First-principles data

Q: What does r2SCAN meta-GGA give for an O atom (bonded to 2 In and 1 Ga; 3.28 Å from the defect) at an O vacancy holding one H (charge -1; as H on metal; the missing O was bonded to 3 In; nearest metals In at 1.9 Å, In at 1.9 Å, In at 2.0 Å, Zn at 2.9 Å and Ga at 3.5 Å) in amorphous InGaZnO4 cooled from the melt at 3 K/ps (remark: such values missed their lab check; a learned potential made the glass; metals trap two of the electrons, and in HSE06 such forms are almost never as stable as charge +1; includes a lasting rearrangement of the glass)?
A: The quadrupole coupling C_Q of ¹⁷O is 5.28 MHz and the field-gradient asymmetry η is 0.56.